vdW-DF2 gives a (001) film of La₃Ni₃Ge₂ (thickness ≈ 8 Å, indices referred to the ordered cell) a density of states within about 0.2 eV of the Fermi level of 0.961 states/eV per atom.
DFT (PBEsol) predicts that Sr₂Ni₃RuGe₄ (C222) (remark: doubtful: it relaxed to a cell whose proportions differ from the given one's by over 8%) has a bulk modulus of 84 GPa.
vdW-DF2 predicts that A15 V₃Pt has a density of states within about 0.4 eV of the Fermi level of 1.391 states/eV per atom.
rVV10 predicts that a sheet of In₃Ga₃SeTe₅ (Cm) (2 layers thick) (remark: doubtful) has an ionization potential of 5.07 eV.
DFT (PBEsol) gives a (112̄0)-oriented RuCo₃Cu surface (R3m) (d_slab = 7.6 Å) a density of states within about 0.2 eV of the Fermi level of 1.125 states/eV per atom, a spin polarisation near the Fermi level of -32.70 % and a largest spin moment on one atom of 1.861 μB.
r2SCAN meta-GGA gives YZnFeO₆ (P312) (remark: doubtful) a magnetic moment of 0.30 μB/atom.
r2SCAN meta-GGA gives a Sn_Bi center in rhombohedral elemental bismuth (site fraction 1/32) (remark: doubtful) a density of states within about 0.4 eV of the Fermi level of 0.215 states/eV per atom.
SG4 gives P substituting for C (site 1 of 3) in HfZrCN (P3m1) (16.7% P) a density of states within about 0.4 eV of the Fermi level of 0.256 states/eV per atom.